First-principles data

r²SCAN gives Zn solute at the Σ9(114)[1-10] STGB in bcc Mo (one solute atom per 0.84 nm²) (remark: only its sign was checked against measurements) a Rice-Wang strengthening energy per solute atom (positive = strengthening, negative = embrittling), solute in its most stable site on either fracture surface of -1.08 eV and a change in ideal work of separation per area, solute in its most stable free-surface site on either side of -0.21 J/m2. PBEsol predicts that H dopant at the fcc-Cu Σ17[001](410) STGB (one solute atom per 0.79 nm²) (remark: only its sign in r2SCAN was checked against measurements) has a Rice-Wang strengthening energy per solute atom (positive = strengthening, negative = embrittling), solute in its most stable site on either fracture surface of -0.37 eV.